The (100) surface of Cu2Al2SeS3 in Pm (against: TiO2) was studied in HSE06, with the vacuum from r2SCAN+rVV10, where its IP (HSE06) equals 5.45 eV and its EA (HSE06) equals 3.05 eV.
Within HSE06, with the vacuum from r2SCAN+rVV10, a (0001)-oriented surface of sodium hexachlorostannate(IV) in R$\bar{3}$, rhombohedral (against: GaAs) is found to have an IP (HSE06) of 8.93 eV and an EA (HSE06) of 4.45 eV.
A (110)-oriented surface of Be$_2$TeSe in I$\bar{4}$2d, tetragonal was studied in HSE06, with the vacuum from r2SCAN+rVV10, where its IP (HSE06) equals 5.93 eV and its HSE06 electron affinity of the most stable surface equals 3.10 eV.
Within HSE06, with the vacuum from r2SCAN+rVV10, the (010) surface of GaTeCl in Pnnm (against: Si) is found to have an IP (HSE06) of 7.04 eV and an EA (HSE06) of 4.01 eV.